DFT results

| Compound | Symmetry | System | Method | Result |
|---|---|---|---|---|
| two-layer pseudowollastonite (monocalcium silicate) | #15 | - | a photodiode's simulation (drift-diffusion, with HSE06's gap and AMSET on r2SCAN's bands) | QE at 248 nm 0.00 % |
| Cs2SnSe3 | C2/m | - | derived from AMSET without the carriers' screening of phonons (r2SCAN's bands fitted to HSE06's, with spin-orbit coupling), and from the phonons' Boltzmann equation (r2SCAN+rVV10) | maximum n-type thermoelectric figure of merit at 900 K (κ_L scaled from 300 K) 0.521 |
| ZrTi2PdO | #63 | spin-orbit: if heavy | DFT-r2SCAN | r2SCAN square-wire resistivity ρ (w = 8 nm, T = 300 K, any SOC correction included) 63.9 micro-ohm cm |
| Sc2BiSe(10-14) slab | #166 | - | r2SCAN+rVV10 | surface energy 0.6 J/m^2 |
| Ti2V3C4(0 0 1) slab | #12 | - | DFT-r2SCAN | surface energy 2.4 J/m^2 |
| MgHf4N5 | I4/m | - | DFT-PBEsol | density ρ 12.00 g/cm3; energy above the convex hull of competing phases 11 meV/atom; N(E_F) 0.20 per eV per atom |
| V2B(1 3 0) slab | #87 | - | DFT-r2SCAN | work function φ 4.1 eV |
| FeCo8 | #139 | - | DFT-r2SCAN | atomic volume 11 A^3/atom |
| MgBeTe2 | #122 | - | a model fitted to full electron-phonon transport (PBEsol, on bands fitted to HSE06's, with spin-orbit coupling) | n-type PF_max (averaged over directions, model fitted to full electron-phonon matrix elements) 6.4 μW/(cm K²) |
| AgZn2InSe4 | #121 | temperature: 300, mass of: Ag, mass: 63.5 | Boltzmann equation in r2SCAN, with Ag's mass set to 63.5 | wave-like tunneling fraction of the lattice thermal conductivity at 300 K from the Boltzmann transport equation in r2SCAN with the mass of one element altered 3.99 %; Γ_4ph/Γ_total of heat-carrying phonons at 300 K (r2SCAN, BTE, mass of one element changed) 24.1 %; phonon mean free path at 50% cumulative lattice thermal conductivity at 300 K (BTE, r2SCAN, one element's mass changed) 60.2 nm; a-axis lattice thermal conductivity κ_lat at 300 K with mass substitution on one element (r2SCAN, phonon BTE) 3.52 W m⁻¹ K⁻¹; r2SCAN lattice thermal conductivity κ_lat in the b direction at 300 K from the Boltzmann transport equation with one element's mass altered 3.52 W m⁻¹ K⁻¹; κ_L along c at 300 K (r2SCAN BTE, mass of one atomic species changed) 3.23 W m⁻¹ K⁻¹ |
| Sc2Ti2O7 | #12 | - | Boltzmann equation in r2SCAN | off-diagonal fraction κ_OD/κ_L at 300 K (BTE, r2SCAN) 8.07 %; κ_L anisotropy (max/min) at 300 K from the r²SCAN phonon BTE 1.21; lattice thermal conductivity along the least conductive direction at 300 K (BTE, r2SCAN) 6.42 W m⁻¹ K⁻¹; mean relative spectral width of the phonon modes at 300 K from Boltzmann transport theory at the r²SCAN level 2.85 %; r2SCAN direction-averaged lattice thermal conductivity κ_L at 300 K 6.93 W m⁻¹ K⁻¹ |
| LaGaTe2 | #63 | - | HSEsol | calculated band gap 0.0 eV |